First-principles data

- α-quartz SiO2(0001) with 9.7 geminal silanols per nm², etch step (*O)Si(OH)3 + HCOOH(g) → *OH + Si(OCHO)(OH)3(g) (HCOOH breaking the last Si-O back bond; once the site has reacted with 1 H2O), 1.44 nm² cell: transition-state theory on rev-vdW-DF2//r2SCAN+rVV10 (remark: r2SCAN+rVV10 missed its lab check on barriers) log10 of the rate per empty site in s⁻¹ for gas-phase reactant at 1 Torr crossing the barrier at 25 °C -27.8, log10 of the rate per empty site in s⁻¹ for gas-phase reactant at 1 Torr crossing the barrier at 250 °C -16.1, log10 of the rate per empty site in s⁻¹ for gas-phase reactant at 1 Torr crossing the barrier at 600 °C -9.7, log10 of the surface reaction rate constant in s⁻¹ at 25 °C, from the adsorbed state -27.7, log10 of the surface reaction rate constant in s⁻¹ at 250 °C, from the adsorbed state -11.1, log10 of the surface reaction rate constant in s⁻¹ at 600 °C, from the adsorbed state -2.2
- Si(111) whose top-layer Si atoms each carry one H, etch step (*Si)GeBr3 + HF(g) → *SiH + GeBr3F(g) (HF breaking the last Ge-Si back bond), 1.15 nm² cell: transition-state theory on rev-vdW-DF2//r2SCAN+rVV10 (remark: r2SCAN+rVV10 missed its lab check on barriers; a lower path may exist) log10 of the rate per empty site in s⁻¹ for gas-phase reactant at 1 Torr crossing the barrier at 25 °C -29.3, log10 of the rate per empty site in s⁻¹ for gas-phase reactant at 1 Torr crossing the barrier at 250 °C -15.5, log10 of the rate per empty site in s⁻¹ for gas-phase reactant at 1 Torr crossing the barrier at 600 °C -8.1, log10 of the surface reaction rate constant in s⁻¹ at 25 °C, from the adsorbed state -23.9, log10 of the surface reaction rate constant in s⁻¹ at 250 °C, from the adsorbed state -8.7
- Si(110) surface with its remaining dangling bonds terminated by H, reaction SiH4(g) → SiH3* + H* (dissociative adsorption; SiH3 goes to the Ge atom and H to the Si atom) at two bonded surface atoms (bare Si and bare Ge), 1.25 nm² cell: transition-state theory on r2SCAN+rVV10 (remark: this method missed its lab check on barriers) base-10 logarithm of the per-site rate (s⁻¹, per free site) of barrier crossing from the gas at 1 Torr and 400 °C 1.6, base-10 logarithm of the per-site rate (s⁻¹, per free site) of barrier crossing from the gas at 1 Torr and 600 °C 1.9, base-10 logarithm of the per-site rate (s⁻¹, per free site) of barrier crossing from the gas at 1 Torr and 800 °C 2.1, base-10 logarithm of the per-site rate (s⁻¹, per free site) of barrier crossing from the gas at 1 Torr and 1000 °C 2.2, log10 of the surface reaction rate constant in s⁻¹, starting from the adsorbed state, at 400 °C 8.8, log10 of the surface reaction rate constant in s⁻¹, starting from the adsorbed state, at 600 °C 9.5